First-principles data

- amorphous multicomponent oxide with In, Ga and Zn cations in a mole ratio of 2:1:3, Zn atom (bonded to 4 O; to 5 O without the defect; 2.43 Å from the defect) at interstitial H (charge -1; as a hydroxyl; nearest metals Zn at 2.4 Å, Zn at 2.5 Å, Ga at 2.5 Å, In at 2.8 Å and Ga at 3.0 Å): HSE06 on r2SCAN geometries (remark: such values missed their lab check; a learned potential made the glass; metals trap two of the electrons, and in HSE06 such forms are almost never as stable as charge +1; includes a lasting rearrangement of the glass) electric quadrupole interaction constant C_Q(⁶⁷Zn) -14.1 MHz
- free-standing (101) slab of polar orthorhombic (Pca21) HfO2 with 8 cation layers, polar c axis, coverage of 3 HCl per 36 Å² on each face: one-shot HSE06 on r2SCAN+rVV10 orbitals and geometries (remark: this method missed its lab check; it may have no barrier to the lower form; sensitive to the arrangement of H; only metastable; the k-mesh can miss a band edge) E_vac − E_VBM(bulk) at the positive polar surface 9.30 eV, ionization energy from the bulk VBM at the negative polar surface 9.89 eV
- Ni-decorated bcc Mo Σ11(113)[1-10] symmetric tilt GB, dopant on Mo site, 3.04 dopant atoms/nm²: r²SCAN shortest Ni–Mo interatomic distance 2.39 angstrom, net Bader charge of the Ni solute atom -0.74 e, normal expansion relative to the clean grain boundary -0.22 angstrom
- TaN (P-62m), interstitial Mg diffusion: optB86b-vdW on r2SCAN geometries (remark: not checked against measurements; may not be converged with the cell's size) solution energy at the highest saddle point, relative to bulk Mg 10.15 eV
- step CH3CH2I* → C2H5* + I* on hfac-precovered Ir(111) (1.9 hfac/nm²), 1.61 nm² cell, hfac: hexafluoroacetylacetonate: rev-vdW-DF2 (remark: this method missed its lab check on clean surfaces' barriers; any barrier to entering the layer is left out; further bonds break past the saddle) transition-state energy relative to the gas-phase reactant -0.92 eV
- amorphous SiO2 with 4.1 OH per nm², reaction O-H* + O-B(OiPr)2* → (O)2B(OiPr)* + iPrOH (later ligand exchange; following O-H* + B(OiPr)3 → O-B(OiPr)2* + iPrOH; the grafted B is bonded to one O of the surface), 1.45 nm² cell: HSE06-D3(BJ)//r2SCAN+rVV10 (remark: not checked against measurements; one patch of a glass that a learned potential made) reaction energy ΔE with the products at infinite separation 1.07 eV, reaction energy to the separated products, at the best site found 1.08 eV, reaction energy excluding product desorption 0.67 eV, gaseous product desorption energy 0.39 eV
- amorphous Y2Si2O7, reaction Y-O + NH3 → Y-NH2 + H-O of one molecule with one Y-O bond, at one 2.3 Å bond picked as typical, with the attacked Y bonded to 7 O, and the leaving O to 1 Si and 3 Y at angles of 98°, 105° and 129° to the bond, at the transition state: r2SCAN+rVV10 (remark: a learned potential made the glass; other bonds change too; the attacked bond doesn't fully break) net charge on the attacked Y by Bader partitioning 2.25 e, Bader charge on the leaving O atom -1.50 e, q_Bader(N of the molecule) -1.40 e, Bader effective charge of the H atom that undergoes transfer 0.63 e
- amorphous In-Ga-Zn oxide (In:Ga:Zn = 4:1:1), Ga atom (bonded to 4 O; to 5 O without the defect; 3.75 Å from the defect) at interstitial H (charge -1; as H on metal; nearest metals In at 1.8 Å, In at 2.1 Å, Zn at 3.0 Å, In at 3.1 Å and In at 3.4 Å): r²SCAN (remark: not checked against measurements; a learned potential made the glass; usually not the lowest form at this charge; without the cell's charged background, about 0.2 eV higher per unit of positive charge; with the core hole its sign may differ) Ga 1s binding energy shift without final-state effects, relative to the Ga average in the defect-free film -0.04 eV, defect-induced initial-state shift in the Ga 1s binding energy of the same atom 0.03 eV
- Si-Si bond-breaking attack of HF2⁻(aq) on the Si(SiH3)(OH)2-SiH3 cluster model of silicon, 4 extra explicit H2O, [etchant] = 1 M, associative pathway: ωB97M-V/C-PCM//B3LYP-D4 (remark: this method missed its lab check) reactant-complex free energy at 25 °C, referenced to the free reactants 8.8 kJ mol⁻¹, ΔG‡(TS1) vs. separated reactants (Si–F formation + H transfer, 25 °C) 42.7 kJ mol⁻¹, ΔG of the first intermediate (adduct) vs. separated reactants at 25 °C 22.8 kJ mol⁻¹, G_rel of the 2nd TS (2 H transfers, T = 25 °C, zero at isolated reactants) 37.8 kJ mol⁻¹, free energy of intermediate 2 (an adduct) with respect to the isolated reactants at 25 °C 31.3 kJ mol⁻¹, Gibbs free energy of the Si–Si-cleavage TS3 relative to the free reactants at 25 °C 41.5 kJ mol⁻¹
- Zn7MgSe8 (F-43m), Ta_Zn, ordered alloy, Wyckoff position 4b, coordinated by 4 Se at an average distance of 2.47 Å: HSE (remark: a further charge may be stable) most positive thermodynamically stable charge state 3 e, lowest stable charge state 0.00 e
- the reaction Co(EtCp)2* → Co(cyclo[C(CHCH3)CHCHCHCH])(EtCp)* + H* on Si-terminated CoSi2(111) precovered with 5.4 Cl per nm², 1.49 nm² cell: RPBE//rev-vdW-DF2 transition-state energy relative to the gas-phase reactant -0.08 eV, ΔΔE_TS (covered − clean, each vs. gas phase) -1.11 eV
- diffusion of the Ni self-interstitial along the coincidence interface of Si-terminated NiSi2(111) with N-terminated TiN(111), domain-matched at 7:12 surface unit cells, 10.9° twist, TiN carrying strains of -2.8% and -2.8%: RPBE (remark: the same calculation in r2SCAN missed its lab check; an idealized interface; a path might leave an antisite behind) lowest activation energy for migration along the boundary minus that in the bulk -0.32 eV, migration barrier in the easiest direction minus the bulk's, plus the segregation energy -1.58 eV